Task: estimate the DFT-PBEsol result for orthorhombic Ir5Al6 (space group Immm, #71).
Answer: density of states within about 0.4 eV of the Fermi level 0.260 states/eV per atom, shear modulus (Hill average) 110.7 GPa, Young's modulus (Hill average) 282.9 GPa, Poisson's ratio (Hill average) 0.277, longitudinal speed of sound in a polycrystal 5.487 km/s and transverse speed of sound in a polycrystal 3.045 km/s

Task: estimate the DFT-r2SCAN result for a neutral Hf monovacancy (VHf) (site 2 of 2) in tetragonal MgHf4In5 (space group P4/mmm, #123) (simulation box of 40 atoms).
Answer: density of states within about 0.4 eV of the Fermi level 0.496 states/eV per atom

Task: estimate the DFT-r2SCAN result for AlB2P2As (space group I-4m2) (remark: doubtful).
Answer: mean electron mass 0.35 electron masses

Q: What does DFT-HSE06 give for Ir-site Na (NaIr) in rutile-type IrO2 (1 in every 8 substituted)?
A: The density of states within about 0.4 eV of the Fermi level is 0.337 states/eV per atom.

Task: estimate the MACE-MPA-0 (machine-learned potential) result for a neutral Ta monovacancy (VTa) in tetragonal Ta2Ni9Al (space group P4/mmm, #123) (48-atom supercell, elemental reference states).
Answer: defect formation energy 2.06 eV

Q: What does DFT-HSE06 give for the (100) surface of Sc3AsTe (space group P21/m) (6.4 Å film) (remark: doubtful: it includes the strain energy of another functional's geometry)?
A: The surface energy is 0.96 J/m².

Q: What does DFT-PBEsol give for the (010) face of orthorhombic MgNiSi (space group Pnma, #62) (4.0 Å thin film)?
A: The calculated band gap is 0.00 eV.

Task: estimate the DFT-HSE06 result for a neutral N monovacancy (VN) (next to 2 Al and 2 In) in orthorhombic ordered In0.2Al0.8N (space group Imm2, #44) (50-atom supercell, elemental reference states) (remark: doubtful: it includes the strain energy of another functional's geometry).
Answer: defect formation energy 3.24 eV

Q: What does DFT-r2SCAN give for the (001) face of orthorhombic Pt5Cu6Zn (space group Immm, #71) (5.7 Å thin film)?
A: The surface energy is 1.92 J/m².

Task: estimate the DFT-HSE06 result for the (100) face of tetragonal YScCr2O8 (space group I-4m2, #119) (10.4 Å thin film) (remark: doubtful: the run may have ended in a false, metastable or unconverged electronic or spin state).
Answer: calculated band gap 0.00 eV

Task: estimate the r²SCAN+rVV10 result for a neutral Co-on-B antisite in Sc2Co6B (space group Fm-3m) (36-atom cell).
Answer: density of states within about 0.4 eV of the Fermi level 0.618 states/eV per atom, spin polarisation near the Fermi level -74.96 %, net spin moment of the cell 22.79 μB and largest spin moment on one atom 1.945 μB

Q: What does DFT-PBEsol give for Fe-site Mo (MoFe) (next to 4 Fe and 8 Ni) in orthorhombic Fe3Ni5 (space group Cmmm, #65) (1 in every 12 substituted) (remark: doubtful)?
A: The density of states within about 0.4 eV of the Fermi level is 0.934 states/eV per atom, the spin polarisation near the Fermi level is -42.87 %, the net spin moment of the cell is 39.03 μB and the largest spin moment on one atom is 2.716 μB.

Q: What does DFT-r2SCAN give for the (10-10) face of trigonal Pd4Cu3Ga2 (space group P-3m1, #164) (3.6 Å thin film)?
A: The mean distance to the nearest neighbour is 2.436 Å, the distance between the film's outermost nuclei is 2.356 Å and the shortest distance between two atoms is 2.314 Å.

Q: What does DFT-PBEsol give for a neutral La monovacancy (VLa) in double perovskite LiLa2SbO6 (40-atom supercell, elemental reference states)?
A: The defect formation energy is 13.26 eV.

Q: What does DFT-r2SCAN give for the (11-20) face of rhombohedral Cr2HfVN4 (space group R3m, #160) (7.6 Å thin film) (remark: doubtful)?
A: The net moment is 0.80 μB per atom.

Q: What does vdW-DF3-opt1 give for Y substituting for Ba (10-fold site) in Ba3SiO5 (space group I4/mcm) (1 in 12)?
A: The calculated widest gap near the Fermi level is 3.601 eV and the calculated gap between filled and empty levels is 0.000 eV.

Q: What does MS-PBEl give for the (100) face of monoclinic Ba2CaB2S6 (space group C2/m, #12) (14.9 Å thin film)?
A: The ionization potential is 4.34 eV.

Q: What does DFT-HSE06 give for a neutral Ag monovacancy (VAg) in tetragonal KAgF4 (space group I4/mcm, #140) (24-atom supercell, elemental reference states) (remark: doubtful: it includes the strain energy of another functional's geometry)?
A: The defect formation energy is 7.20 eV.

Task: estimate the N12 result for monoclinic Ca4H3F5 (space group Pm, #6).
Answer: energy of mixing from CaF2 and CaH2 in the Pnma structure 27.15 meV/atom

Task: estimate the DFT-r2SCAN result for Sc substituting for Mo (site 2 of 3) in MoTe2 (space group P-6m2) (1 in 12) (remark: doubtful: the moment doesn't fit the electron count, so bands are partly filled on this k-mesh).
Answer: calculated gap between filled and empty levels 0.000 eV

Q: What does DFT-PBEsol give for the (100) face of tetragonal LaPdGeP (space group P4/nmm, #129) (10.4 Å thin film)?
A: The density of states within about 0.2 eV of the Fermi level is 0.582 states/eV per atom.

Task: estimate the DFT-r2SCAN result for BaVF6 (space group R-3m).
Answer: lattice constant a 7.401 Å and lattice constant c 7.109 Å

Q: What does TM give for Cl substituting for Se (site 2 of 4) in TaWSe2Te2 (space group P3m1) (1 in 12) (remark: doubtful: it includes the strain energy of another functional's geometry)?
A: The substitution energy is -0.72 eV.

Q: What does DFT-HSE06 give for Ba substituting for Sr in SrPdBi2O6 (space group R3) (1 in 4) (remark: doubtful: the cells may differ in a second way, such as a distortion that only some of them made, so their differences needn't come from the stated change)?
A: The calculated widest gap near the Fermi level is 2.136 eV and the calculated gap between filled and empty levels is 2.136 eV.

Task: estimate the DFT-r2SCAN result for VCrIr6 (space group P-6m2).
Answer: lattice constant a 5.410 Å and lattice constant c 4.301 Å

Task: estimate the r²SCAN+rVV10 result for the (111) face of cubic Ni6In2C (space group Fm-3m, #225) (17.3 Å thin film).
Answer: density of states within about 0.2 eV of the Fermi level 0.585 states/eV per atom

Task: estimate the DFT-HSE06 result for the (0001) surface of hexagonal K3Bi (space group P63/mmc) (21.7 Å film).
Answer: electron affinity 2.02 eV

Task: estimate the HSE06+D3 result for an atomically thin sheet of monoclinic LiCdI3 (space group C2/m, #12) (number of layers: 2).
Answer: electron affinity 3.29 eV

Task: estimate the DFT-HSE06 result for In substituting for Ag in Ag (space group Fm-3m) (1 in 27) (remark: doubtful).
Answer: density of states within about 0.4 eV of the Fermi level 0.290 states/eV per atom

Q: What does HSE06+D3(BJ) give for SbSe11Cl6 (space group P1) (close pair) (remark: doubtful: it includes the strain energy of another functional's geometry)?
A: The interaction energy of the pair (negative for attraction) is -0.997 eV.

Task: estimate the DFT-PBEsol result for neutral antisite Pd on the Mg sublattice (PdMg) in tetragonal Mg2TiPd9 (space group P4/mmm, #123) (simulation box of 48 atoms).
Answer: density of states within about 0.4 eV of the Fermi level 0.844 states/eV per atom

Q: What does DFT-PBEsol give for a neutral O monovacancy (VO) (site 2 of 3) in orthorhombic Ta2O5 (space group Cmmm, #65) (in the tantalum-rich limit, using a cell of 28 atoms)?
A: The defect formation energy is 1.91 eV.